Ti3MgK4S8 in R-3m | r2SCAN | shear modulus of elasticity: 35 GPa | Young's modulus E: 88 GPa